Calculations on Br vacancy in Sr2CuO2Br (space group R-3m) with DD-RSH-CAM (remark: further charges may be stable) yield a (1+/0) charge transition level above the VBM of 3.71 eV and a (1+/0) charge transition level below the CBM of 1.81 eV. With r2SCAN+rVV10, we obtain for RhPBr2 (space group P3m1) an exfoliation energy of 19.5 meV Å⁻², an E_exfoliation of 53 meV per atom, a work function difference ΔΦ between the two faces of the monolayer of 0.53 eV and a layer thickness between outermost atomic planes of 4.91 Å.